Calculated properties

Crystal & Symmetry & System & Functional & Remark & Result \\
\hline
SnSe2 & #43 & - & DFT-PBEsol & - & hole mass (harmonic mean over directions) 0.316 m_e \\
PbSnO2 & P4/nmm & sheet, 5 layers & HSE06@PBE & doubtful & ionization potential 3.84 eV \\
rutile VO2(100) & - & 11.4 Å thick film & DFT-PBEsol & doubtful & density of states within about 0.2 eV of the Fermi level 0.684 states/eV per atom \\
KRbMg4As2S2 & C222 & - & mBJ & doubtful & hole mass (harmonic mean over directions) 4.707 m_e \\
Ti2WMoSi4 & Pmm2 & Ge substituting for Si (next to 1 Mo, 6 Si, 4 Ti and 1 W), under +1.5% of biaxial strain in the (001) plane (on the ordered crystal's own axes), 6.25% Ge & DFT-PBEsol & - & lattice constant a 3.095 Å; lattice constant b 8.126 Å; lattice constant c 4.643 Å; mean distance from the doped site to its 12 nearest neighbours 2.782 Å; change in volume per atom 0.512 % \\
Ca2AgSi & Amm2 & (010) surface, 7.8 Å film & DFT-PBE & - & work function 2.96 eV \\
Al4GaScIn2O12 & #1 & - & SevenNet-0 (machine-learned potential) & - & volume 11.4 Å³/atom \\
MoVN2(10-10) & #164 & 7.2 Å thick film & DFT-r2SCAN & - & density of states within about 0.2 eV of the Fermi level 0.633 states/eV per atom \\
W2Mo2S7Se & P3m1 & Te substituting for S (site 2 of 7), 1 in 28 & PBE+D3(BJ) & - & lattice constant a 3.174 Å; lattice constant c 24.60 Å; mean distance from the doped site to its 3 nearest neighbours 2.696 Å; change in volume per atom 1.476 % \\
In2SeS & - & 2D form & r2SCAN+D4 & doubtful & ionization potential 6.51 eV \\
HfZrTi2W8 & P3m1 & neutral Zr-on-Ti antisite (next to 1 Hf, 3 Ti and 12 W), 36-atom cell & DFT-PBE & - & mean outward shift of the defect site's first shell of neighbours 0.017 Å; largest shift of a host atom 0.022 Å \\
AlGa7Sb2PAs5 & #6 & - & HSE06@PBE & - & calculated band gap 0.75 eV \\
hcp Ag & #194 & substitutional zinc, 1 out of 36 & DFT-PBE & doubtful: it includes the strain energy of another functional's geometry & substitution energy -0.28 eV \\
AlInCdO4(11-20) & #160 & 5.0 Å thick film & DFT-PBEsol & - & electron affinity 4.69 eV \\
CdZnSSe & R3m & Al substituting for Zn (next to 4 S), 1 in 8 & DFT-PBEsol & - & substitution energy 0.42 eV \\
Sr2HfZrS2O4 & I4/m & - & DFT (LDA) & - & volume 16.3 Å³/atom \\